{"formula": "hexagonal Sc2Sn", "sg": "P6_3/mmc", "xc": "DFT-r2SCAN", "D(EF) [per eV per atom]": 0.46}
{"formula": "orthorhombic C7H4Cu2N6", "sg": "P2_12_12_1", "xc": "r2SCAN+rVV10", "electron m* (∥ a) [m_e]": 16, "me*[010] [m_e]": 18}